First-principles data

* α-quartz SiO2(10-10) with 7.6 vicinal silanols per nm², etch step (*O)2SiF2 + HF(g) → (*O)SiF3 + *OH (HF breaking the Si-O back bond, with a neighbouring group of the surface as the proton's relay; once the site has reacted with 1 HF), 1.31 nm² cell: r2SCAN+rVV10 (remark: not checked against measurements) reactant adsorption energy (negative if bound) -0.75 eV, ΔE_rxn from isolated reactants to product -0.52 eV, reaction energy from separated reactants to product at the most favorable site found -0.63 eV